{"formula": "Rb3BiSe3", "sg": "P2_13, no. 198", "xc": "HSEsol", "volume [Å³/atom]": 36.9}
{"formula": "Rb2K2BeP2", "sg": "R-3m, no. 166", "xc": "HSEsol", "volume [Å³/atom]": 33.2}
{"formula": "LiMoF4", "sg": "P2/c", "xc": "HSE06", "volume [Å³/atom]": 11.8}
{"formula": "Mn4Co2ZnGa", "sg": "C2, no. 5", "xc": "r2SCAN", "volume [Å³/atom]": 13.0}